Calculated properties

Compound	Symmetry	Case	Functional	Remark	Result
Sn₂CrTe₂F₂	P4̄m2, #115	biaxial ε_∥ = +4.5%, (001) plane	PBEsol	not the ground state	volume 23 Å³ per atom
Ba2MgS2Br2	I4/mmm	+1.2% biaxial strain in the (001) plane	r2SCANh	-	computed smallest direct gap 4.000 eV